{"formula": "Cd2Ge2PBiAs2", "sg": "C2", "xc": "DFT (PBEsol)", "formation energy referenced to the C2 phases of Cd2Ge2PAs3 and Cd2Ge2PBi3 [meV atom⁻¹]": 12.94}